DFT results

Calculations on C18H16ClNO (P21, no. 4) with r²SCAN+rVV10 yield a mean Bader basin volume V_Bader of C of 10.4 Å³, a mean Bader basin volume V_Bader of H of 6.8 Å³, a mean Bader basin volume V_Bader of O of 13.3 Å³, a mean Bader basin volume V_Bader of N of 10.7 Å³ and a mean Bader basin volume V_Bader of Cl of 30.3 Å³.
With r²SCAN shifted to the HSE06 gap, we obtain for Sr3Ga3Ge2NbO14 (P321, no. 150) an ordinary-ray index of refraction at a wavelength of 589 nm of 1.83 and a refractive index n_c at 589 nm of 1.90.
With GW (G0W0 from r²SCAN), we obtain for monoclinic rubidium molybdate a computed bandgap of 7.36 eV.
With DFT-r2SCAN, we obtain for Ni2Cu3Zn4 (C2/m, no. 12) a R at λ = 450 nm of 51 %, a R at λ = 550 nm of 56 %, a R at λ = 633 nm of 64 % and a R at λ = 650 nm of 66 %.